DFT-PBEsol predicts that Ir3Os3W2 in P21/m has an enthalpy of formation of -0.14 eV per atom.
In the lab, Hg2Mg (I4/mmm) shows a formation enthalpy of -60.5 kJ/mol (298 K, Knudsen effusion mass spectrometry). vdW-DF-cx predicts that Hg2Mg in R3m has an enthalpy of formation of -0.14 eV per atom.
DFT-r2SCAN predicts that AlAgSi2As4 in I-4 has an enthalpy of formation of -0.18 eV per atom.
DFT-r2SCAN predicts that Hf2Ba4C2O7 in P4/nmm has an enthalpy of formation of -2.80 eV per atom.
r2SCAN+D4 predicts that Si4ON4H2 in Cmc21 has an enthalpy of formation of -1.27 eV per atom.
DFT-HSE06 gives CdSnGeO5 in C2/c an enthalpy of formation of -1.57 eV per atom.
DFT-r2SCAN gives Mo2SiTeSe3S2 in P21/c an enthalpy of formation of -0.64 eV per atom.
r2SCAN+U predicts that Mn8Sb16O33 in P1 has an enthalpy of formation of -1.65 eV per atom.